DFT results

isolated neutral Zn–La diatomic system, collision: head-on, energy: CM frame, electronic state: lowest found
functional: scalar-relativistic PBE0
remark: not checked against measurements
minimum internuclear distance at a collision energy of 1 eV: 2.251 Å
minimum internuclear distance at a collision energy of 3 eV: 2.037 Å
minimum internuclear distance at a collision energy of 10 eV: 1.727 Å
minimum internuclear distance at a collision energy of 30 eV: 1.430 Å
minimum internuclear distance at a collision energy of 100 eV: 1.124 Å
minimum internuclear distance at a collision energy of 300 eV: 0.883 Å

an isolated pair of neutral He atoms, lowest electronic state found, head-on collision, by centre-of-mass energy
functional: scalar-relativistic r2SCAN
remark: this method missed its lab check on noble gases' repulsion below 80 eV
minimum internuclear distance at a collision energy of 1 eV: 1.348 Å
minimum internuclear distance at a collision energy of 3 eV: 1.075 Å
minimum internuclear distance at a collision energy of 10 eV: 0.765 Å
minimum internuclear distance at a collision energy of 30 eV: 0.4736 Å
minimum internuclear distance at a collision energy of 100 eV: 0.2317 Å
minimum internuclear distance at a collision energy of 300 eV: 0.1157 Å

isolated neutral Be–P diatomic system, collision: head-on, energy: CM frame, electronic state: lowest found
functional: scalar-relativistic MP2
remark: not checked against measurements
minimum internuclear distance at a collision energy of 1000 eV: 0.2498 Å
minimum internuclear distance at a collision energy of 3000 eV: 0.1324 Å

isolated neutral Ni–Sn diatomic system, collision: head-on, energy: CM frame, electronic state: lowest found
functional: scalar-relativistic LDA
remark: not checked against measurements
minimum internuclear distance at a collision energy of 1000 eV: 0.618 Å
minimum internuclear distance at a collision energy of 3000 eV: 0.4469 Å

isolated neutral Ar–Sc diatomic system, collision: head-on, energy: CM frame, electronic state: lowest found
functional: scalar-relativistic Hartree-Fock
remark: not checked against measurements
minimum internuclear distance at a collision energy of 1 eV: 2.470 Å
minimum internuclear distance at a collision energy of 3 eV: 2.038 Å
minimum internuclear distance at a collision energy of 10 eV: 1.675 Å
minimum internuclear distance at a collision energy of 30 eV: 1.343 Å
minimum internuclear distance at a collision energy of 100 eV: 0.978 Å
minimum internuclear distance at a collision energy of 300 eV: 0.725 Å

isolated neutral Mo–Ru diatomic system, collision: head-on, energy: CM frame, electronic state: lowest found
functional: scalar-relativistic LDA
remark: not checked against measurements
minimum internuclear distance at a collision energy of 1 eV: 1.563 Å
minimum internuclear distance at a collision energy of 3 eV: 1.530 Å
minimum internuclear distance at a collision energy of 10 eV: 1.444 Å
minimum internuclear distance at a collision energy of 30 eV: 1.308 Å
minimum internuclear distance at a collision energy of 100 eV: 1.105 Å
minimum internuclear distance at a collision energy of 300 eV: 0.901 Å

isolated neutral Mn–Ta diatomic system, collision: head-on, energy: CM frame, electronic state: lowest found
functional: scalar-relativistic ωB97M-V
remark: not checked against measurements; lacks spin-orbit coupling, which matters here
minimum internuclear distance at a collision energy of 1 eV: 1.771 Å
minimum internuclear distance at a collision energy of 3 eV: 1.603 Å
minimum internuclear distance at a collision energy of 10 eV: 1.421 Å
minimum internuclear distance at a collision energy of 30 eV: 1.247 Å
minimum internuclear distance at a collision energy of 100 eV: 1.033 Å

isolated neutral Nb–Hg diatomic system, collision: head-on, energy: CM frame, electronic state: lowest found
functional: scalar-relativistic Hartree-Fock
remark: not checked against measurements
minimum internuclear distance at a collision energy of 1000 eV: 0.736 Å
minimum internuclear distance at a collision energy of 3000 eV: 0.536 Å

isolated neutral F–Sb diatomic system, collision: head-on, energy: CM frame, electronic state: lowest found
functional: scalar-relativistic CCSD(T)
remark: not checked against measurements
minimum internuclear distance at a collision energy of 1 eV: 1.486 Å
minimum internuclear distance at a collision energy of 3 eV: 1.436 Å
minimum internuclear distance at a collision energy of 10 eV: 1.323 Å
minimum internuclear distance at a collision energy of 30 eV: 1.164 Å
minimum internuclear distance at a collision energy of 100 eV: 0.943 Å
minimum internuclear distance at a collision energy of 300 eV: 0.705 Å

isolated neutral P–W diatomic system, collision: head-on, energy: CM frame, electronic state: lowest found
functional: scalar-relativistic MP2
remark: not checked against measurements; lacks spin-orbit coupling, which matters here
minimum internuclear distance at a collision energy of 1 eV: 1.663 Å
minimum internuclear distance at a collision energy of 3 eV: 1.612 Å
minimum internuclear distance at a collision energy of 10 eV: 1.490 Å
minimum internuclear distance at a collision energy of 30 eV: 1.300 Å
minimum internuclear distance at a collision energy of 300 eV: 0.806 Å

an isolated pair of neutral Cr and Cu atoms, lowest electronic state found, head-on collision, by centre-of-mass energy
functional: scalar-relativistic LDA
remark: not checked against measurements
minimum internuclear distance at a collision energy of 1 eV: 1.670 Å
minimum internuclear distance at a collision energy of 3 eV: 1.571 Å
minimum internuclear distance at a collision energy of 10 eV: 1.388 Å
minimum internuclear distance at a collision energy of 30 eV: 1.179 Å
minimum internuclear distance at a collision energy of 100 eV: 0.935 Å
minimum internuclear distance at a collision energy of 300 eV: 0.718 Å

an isolated pair of neutral F and Se atoms, lowest electronic state found, head-on collision, by centre-of-mass energy
functional: scalar-relativistic PBE0
remark: not checked against measurements
minimum internuclear distance at a collision energy of 1 eV: 1.355 Å
minimum internuclear distance at a collision energy of 3 eV: 1.303 Å
minimum internuclear distance at a collision energy of 10 eV: 1.192 Å
minimum internuclear distance at a collision energy of 30 eV: 1.040 Å
minimum internuclear distance at a collision energy of 100 eV: 0.840 Å
minimum internuclear distance at a collision energy of 300 eV: 0.635 Å